Simulation summary

InO8Sc3Sr2 (Cm, no. 8) by r²SCAN -> highest phonon frequency at q = 0 for the cell used in the calculation 660.5 cm-1, SrSc2O4–SrIn2O4 mixing energy (Cmcm endmembers as reference) 8.202 meV per atom
Ca6HfO8 (Fm-3m, no. 225) by HLE16 -> calculated smallest valence-to-conduction band gap at the same k-point 4.950 eV
FeS2Tl (C2/m, no. 12) by GGA-PBEsol (remark: not the ground state; doubtful) -> E_form -0.42 eV/atom
Ge3S2Sn2Te3 (Cm, no. 8) by PET-MAD-S 1.6 (machine-learned potential) -> E_form -0.17 eV/atom
LiCuSc2S4 (I-42m), on the lattice of LiCuSc2Se4 by MVS -> calculated smallest valence-to-conduction band gap at the same k-point 1.867 eV
Ag2CdPbTe4 (I-42m, no. 121) by DFT-LDA -> E_form -0.09 eV/atom
CoFe6Ni3 (Amm2, no. 38) by PET-OMat-S (machine-learned potential) -> E_form -0.01 eV/atom
Al3AsGa2P4 (Imm2, no. 44), at 8 GPa by DFT-LDA -> calculated smallest valence-to-conduction band gap at the same k-point 1.309 eV